OH-terminated amorphous InGaZnO<sub>4</sub> (6.9 OH nm⁻²), surface Ga atom (bonded to 3 O, and to N of the adsorbate; 1.0 Å below the adsorbate-free surface's top heavy atom) beside the adsorbed product of the step O-H* + Ti(NMe2)4 → O-Ti(NMe2)3* + HNMe2, coverage = 0.86/nm2 by HSE06 ΔSCF on r2SCAN+rVV10 geometries (remark: its lab check passed, but had no case like this; one small patch, and a learned potential made the glass; the surface is metastable, as it has a lower form; the product may have lower forms) → Ga 2p3/2 binding energy shift relative to the substrate peak 0.20 eV